Computed values

formula, symmetry, system, theory, remark, substitution energy E_sub [eV]
pyrite FeS2, #205, "point defect Co_Fe, 1 out of 8", MACE-MPA-0 (machine-learned potential), -, 0.3
cubic PdSe2, -, "point defect Co_Pd, 1 out of 8", GGA-PBE, -, 0.0
hexagonal MoWS2Se2, #187, "point defect Sb_Se, 1 out of 8", r²SCAN+D3(BJ), -, 2.4
rhombohedral GeSi9, #160, "point defect Ga_Ge, 1 out of 4", LDA, -, 0.6
trigonal SnPb2I6, #156, "point defect Bi_Pb (site 2 of 2), 1 out of 8", MACE-MPA-0 (machine-learned potential), doubtful: it includes the strain energy of another functional's geometry, 1.1
rhombohedral Zn2Cd2SeTe3, #160, "point defect As_Se, 1 out of 4", MACE-MPA-0 (machine-learned potential), -, 1.2
tetragonal GeSi5N8, #82, "point defect O_N (next to 1 Ge and 2 Si), 1 out of 16", MACE-MPA-0 (machine-learned potential), -, -2.0
GeSi3, P3m1, "As substituting for Ge (next to 1 Ge and 3 Si), 1 in 9", TPSS, doubtful: it includes the strain energy of another functional's geometry, 0.5